First-principles data

At the ωB97M-V/C-PCM//B3LYP-D4 level, the aqueous Si(OSiH3)(OH)F-OSiH3 + OH⁻ reaction (Si–O cleavage, SiO2 cluster model) (microsolvated by 3 extra waters, 1 mol/L etchant, associative route, not the most favorable path found) (remark: this method missed its lab check) shows a Gibbs energy barrier at 25 °C (largest rise from the reactants or any minimum reached first) of 58.1 kJ/mol.
According to PBE0-D3(BJ)/SMD//B3LYP-D4, the aqueous cleavage of the Si-N bond of SiF-NH at a corner of the cage Si4(NH)6, whose other corners bear H (a cluster model of silicon nitride) by HF (3 further explicit waters, etchant at 1 mol/L, associative path) (remark: this method missed its lab check; ωB97M-V's Si-N barriers are far below those from measured etch rates) has a Gibbs energy barrier at 25 °C (largest rise from the reactants or any minimum reached first) of 36.5 kJ/mol and a log10 of the Eyring rate per bond in s⁻¹ (25 °C, 1 mol/L of etchant) of 6.4.
According to r2SCAN-D4/SMD//B3LYP-D4, peracetic acid (PAA) oxidation of the Si–Si bond of the Si model cluster SiH2F–SiH3 in aqueous solution (3 additional explicit water molecules, 1 M etchant, stepwise oxidation) (remark: this method missed its lab check) has a Gibbs energy barrier at 25 °C (largest rise from the reactants or any minimum reached first) of 28.0 kJ/mol and a log10 of the Eyring rate per bond in s⁻¹ (25 °C, 1 mol/L of etchant) of 7.9.
At the PBE0-D3(BJ)/SMD//B3LYP-D4 level, acid hydrolysis of the Si–C bond in the low-k organosilicate cluster model Si(OH)F2-CH3 by aqueous H3O⁺ (1 M etchant, 3 more waters treated explicitly, associative channel) (remark: this method missed its lab check; probably too high, as the hydronium must stay beside the bond) shows a Gibbs energy barrier at 25 °C (largest rise from the reactants or any minimum reached first) of 185.9 kJ/mol and a log10 of the Eyring rate per bond in s⁻¹ (25 °C, 1 mol/L of etchant) of -19.8.
According to PBE0-D3(BJ)/SMD//B3LYP-D4, the aqueous cleavage of the Si-N bond of Si(OSi(OH)3)(OH)2-NHSiH3 (a cluster model of nitride with silica on it) by water (+3 explicit H2O, pure H2O, associative) (remark: this method missed its lab check; ωB97M-V's Si-N barriers are far below those from measured etch rates) has a Gibbs energy barrier at 25 °C (largest rise from the reactants or any minimum reached first) of 75.5 kJ/mol and a log10 of the Eyring rate per bond in s⁻¹ (25 °C, in pure water) of -0.4.
According to PBE0-D3(BJ)/SMD//B3LYP-D4, the oxidation of the Si–Ge bond in Si(OSiH3)(GeH3)2-GeH3 (a cluster model of native-oxide-covered SiGe) by aqueous peracetic acid (etchant conc. 1 M, single-step oxidation, 3 added explicit H₂O) (remark: this method missed its lab check; ωB97M-V's barriers for Ge and SiGe are far above those from measured etch rates) has a Gibbs energy barrier at 25 °C (largest rise from the reactants or any minimum reached first) of 89.9 kJ/mol and a log10 of the Eyring rate per bond in s⁻¹ (25 °C, 1 mol/L of etchant) of -3.0.
At the LC-ωPBE-D3(BJ)/SMD//B3LYP-D4 level, the aqueous cleavage of the Si-N bond of Si(OH)3-NH2 (a cluster model of silicon nitride) by OH⁻ (4 further explicit waters, etchant at 1 mol/L, associative path) (remark: this method missed its lab check; ωB97M-V's Si-N barriers are far below those from measured etch rates) shows a Gibbs energy barrier at 25 °C (largest rise from the reactants or any minimum reached first) of 48.1 kJ/mol and a log10 of the Eyring rate per bond in s⁻¹ (25 °C, 1 mol/L of etchant) of 4.4.
At the PBE0-D3(BJ)/SMD//B3LYP-D4 level, the aqueous cleavage of the Si-O bond of Si(OH)-O at a bridgehead of the cage Si(OSiH2O)3SiH (a cluster model of SiO2) by HF with H3O⁺ (with 3 extra water molecules treated explicitly, 1 mol L⁻¹ preassembled etchant, via an associative pathway) (remark: this method missed its lab check) shows a Gibbs energy barrier at 25 °C (largest rise from the reactants or any minimum reached first) of 74.3 kJ/mol and a log10 of the Eyring rate per bond in s⁻¹ (25 °C, 1 mol/L of preassociated etchant) of -0.2.
At the PBE0-D3(BJ)/SMD//B3LYP-D4 level, aqueous-phase Ge–H bond breaking by the HF2⁻ ion in Ge(GeH3)F2-H (a molecular model of germanium) (1 M etchant, 3 more waters treated explicitly, associative channel) (remark: this method missed its lab check; ωB97M-V's barriers for Ge and SiGe are far above those from measured etch rates) shows a Gibbs energy barrier at 25 °C (largest rise from the reactants or any minimum reached first) of 106.1 kJ/mol and a log10 of the Eyring rate per bond in s⁻¹ (25 °C, 1 mol/L of etchant) of -5.8.
According to PBE0-D3(BJ)/SMD//B3LYP-D4, the aqueous oxidation of the Si-Si bond of SiH-Si under the dimer of a nine-atom cage cut from Si(100) and capped with H (a cluster model of silicon) by peracetic acid (etchant conc. 1 M, single-step oxidation, 3 added explicit H₂O) (remark: this method missed its lab check) has a Gibbs energy barrier at 25 °C (largest rise from the reactants or any minimum reached first) of 100.0 kJ/mol and a log10 of the Eyring rate per bond in s⁻¹ (25 °C, 1 mol/L of etchant) of -4.7.
According to ωB97M-V/SMD//B3LYP-D4, the aqueous cleavage of the Si-N bond of Si(NH2)3-NH2 (a cluster model of silicon nitride) by OH⁻ with N(CH3)4⁺ (3 further explicit waters, etchant at 1 mol/L, its parts already together, associative path) (remark: this method missed its lab check; ωB97M-V's Si-N barriers are far below those from measured etch rates) has a Gibbs energy barrier at 25 °C (largest rise from the reactants or any minimum reached first) of 65.9 kJ/mol and a log10 of the Eyring rate per bond in s⁻¹ (25 °C, 1 mol/L of preassociated etchant) of 1.3.
At the ωB97M-V/C-PCM//B3LYP-D4 level, the aqueous Ga(OH)2(H2O)-PH2 + OH⁻ reaction (Ga–P cleavage, GaP cluster model) (no further explicit waters, etchant at 1 mol/L, an alternative to the lowest path found, hydrolysis) (remark: this method missed its lab check; the metal has fewer neighbors than in many solids, so may react far more easily than its film; the metal may hold too few waters; with so few waters the separated reactants lie too high, so the etchant seems too reactive; ωB97M-V's barriers on metals are below measured ones) shows a Gibbs energy barrier at 25 °C (largest rise from the reactants or any minimum reached first) of 140.9 kJ/mol.
According to DLPNO-CCSD(T)/CBS//B3LYP-D4 plus ωB97M-V/SMD solvation, Si-O bond breaking on silicon (modeled by the cluster Si(SiH3)3-OH) by an aqueous HF etchant (1 M etchant, 3 more waters treated explicitly, associative channel) (remark: this method missed its lab check) has a Gibbs energy barrier at 25 °C (largest rise from the reactants or any minimum reached first) of 85.8 kJ/mol and a log10 of the Eyring rate per bond in s⁻¹ (25 °C, 1 mol/L of etchant) of -2.2.
At the PBE0-D3(BJ)/SMD//B3LYP-D4 level, the aqueous oxidation of the Si-Sn bond of SiH3-SnH3 (a cluster model of SiGeSn) by HO2⁻ (3 further explicit waters, etchant at 1 mol/L, multistep oxidation) (remark: this method missed its lab check) shows a Gibbs energy barrier at 25 °C (largest rise from the reactants or any minimum reached first) of 36.4 kJ/mol and a log10 of the Eyring rate per bond in s⁻¹ (25 °C, 1 mol/L of etchant) of 6.4.
At the PBE0-D3(BJ)/SMD//B3LYP-D4 level, the aqueous cleavage of the Ga-O bond of Ga(OH)2(H2O)-OZn(OH)(H2O)2 (a cluster model of an oxide of In, Ga, Zn or Sn, such as IGZO or ITO) by OH⁻ (3 further explicit waters, etchant at 1 mol/L, hydrolysis) (remark: this method missed its lab check; the metal has fewer neighbors than in many solids, so may react far more easily than its film; the metal may hold too few waters; ωB97M-V's barriers on metals are below measured ones; forms with a further bridge, which can be much lower, were left out) shows a Gibbs energy barrier at 25 °C (largest rise from the reactants or any minimum reached first) of 41.6 kJ/mol and a log10 of the Eyring rate per bond in s⁻¹ (25 °C, 1 mol/L of etchant) of 5.5.
At the ωB97M-V/SMD//B3LYP-D4 level, the aqueous-phase Ge–Ge cleavage reaction of Ge(GeH3)3-GeH3 (a cluster model for Ge) with F⁻ (explicit solvation by 3 extra waters, 1 molar etchant, direct channel, not via an adduct) (remark: this method missed its lab check; ωB97M-V's barriers for Ge and SiGe are far above those from measured etch rates) shows a Gibbs energy barrier at 25 °C (largest rise from the reactants or any minimum reached first) of 169.9 kJ/mol, a log10 of the Eyring rate per bond in s⁻¹ (25 °C, 1 mol/L of etchant) of -17.0 and a log10 of the second-order Eyring rate constant per bond in L mol⁻¹ s⁻¹ (25 °C, dilute limit) of -17.0.
At the ωB97M-V/C-PCM//B3LYP-D4 level, Ga(OH)2(H2O)–AsH2 + H2O (aqueous Ga–As cleavage assisted by NH3, GaAs cluster model) (extra explicit H2O: 3, etchant: 1 mol/L, reaction type: hydrolysis) (remark: this method missed its lab check; the metal has fewer neighbors than in many solids, so may react far more easily than its film; the metal may hold too few waters; ωB97M-V's barriers on metals are below measured ones) shows a Gibbs energy barrier at 25 °C (largest rise from the reactants or any minimum reached first, even off the path) of 109.5 kJ/mol and a log10 of the Eyring rate per bond in s⁻¹ (25 °C, 1 mol/L of etchant) of -6.4.
According to ωB97M-V/C-PCM//B3LYP-D4, the aqueous etch step in which OH⁻ breaks the Si-N bond of Si(OH)2-NH in silicon nitride modeled as the ring cluster Si(OH)2NH(SiH2NH) (1 M etchant, 3 more waters treated explicitly, associative channel) (remark: this method missed its lab check; ωB97M-V's Si-N barriers are far below those from measured etch rates) has a Gibbs energy barrier at 25 °C (largest rise from the reactants or any minimum reached first) of 41.2 kJ/mol and a log10 of the Eyring rate per bond in s⁻¹ (25 °C, 1 mol/L of etchant) of 5.6.
According to DLPNO-CCSD(T)/CBS//B3LYP-D4 plus ωB97M-V/SMD solvation, F⁻-induced Si–C bond scission in Si(CH3)3–CH3 (low-k SiCOH cluster model) in aqueous solution (explicit solvation by 3 extra waters, 1 molar etchant, direct channel, not via an adduct) (remark: this method missed its lab check; B3LYP-D4 and ωB97M-V disagree, so the saddle may be misplaced) has a Gibbs energy barrier at 25 °C (largest rise from the reactants or any minimum reached first) of 201.9 kJ/mol and a log10 of the Eyring rate per bond in s⁻¹ (25 °C, 1 mol/L of etchant) of -22.6.
According to ωB97M-V/C-PCM//B3LYP-D4, the HF-aided reaction of Si(OH)3-NH2 (SiN cluster model) with liquid water to break the Si-N bond (1 M etchant, 3 more waters treated explicitly, associative channel) (remark: this method missed its lab check; another path, with a much lower barrier, may be taken instead; ωB97M-V's Si-N barriers are far below those from measured etch rates) has a Gibbs energy barrier at 25 °C (largest rise from the reactants or any minimum reached first) of 13.6 kJ/mol and a log10 of the Eyring rate per bond in s⁻¹ (25 °C, 1 mol/L of etchant) of 10.4.
According to LC-ωPBE-D3(BJ)/SMD//B3LYP-D4, Si nitride Si-N bond cleavage by HF2⁻ (Si(NHSiH3)(OH)2-NHSiH3 cluster, aqueous phase) (1 M etchant, 3 more waters treated explicitly, associative channel) (remark: this method missed its lab check; ωB97M-V's Si-N barriers are far below those from measured etch rates) has a Gibbs energy barrier at 25 °C (largest rise from the reactants or any minimum reached first) of 58.8 kJ/mol and a log10 of the Eyring rate per bond in s⁻¹ (25 °C, 1 mol/L of etchant) of 2.5.
At the LC-ωPBE-D3(BJ)/SMD//B3LYP-D4 level, the aqueous cleavage of the Si-H bond of Si(SiH3)(NH2)(OH)-H (a cluster model of silicon with nitrogen) by HF (3 further explicit waters, etchant at 1 mol/L, an alternative to the lowest path found, associative path) (remark: this method missed its lab check) shows a Gibbs energy barrier at 25 °C (largest rise from the reactants or any minimum reached first) of 105.5 kJ/mol.
According to LC-ωPBE-D3(BJ)/SMD//B3LYP-D4, Si nitride Si-N bond cleavage by OH⁻ (Si(NHSiH3)(OH)2-NHSiH3 cluster, aqueous phase) (1 M etchant, 3 more waters treated explicitly, associative channel) (remark: this method missed its lab check; ωB97M-V's Si-N barriers are far below those from measured etch rates) has a Gibbs energy barrier at 25 °C (largest rise from the reactants or any minimum reached first) of 68.9 kJ/mol and a log10 of the Eyring rate per bond in s⁻¹ (25 °C, 1 mol/L of etchant) of 0.7.
At the ωB97M-V/SMD//B3LYP-D4 level, the aqueous-phase H2O2/NH3 oxidation of the Si–Si bond in a Si(SiH3)2(OH)-SiH3 cluster representing silicon (1 mol dm⁻³ preassociated etchant, 3 further water molecules treated explicitly, oxidation in more than one elementary step) (remark: this method missed its lab check) shows a Gibbs energy barrier at 25 °C (largest rise from the reactants or any minimum reached first) of 52.2 kJ/mol and a log10 of the Eyring rate per bond in s⁻¹ (25 °C, 1 mol/L of preassociated etchant) of 3.6.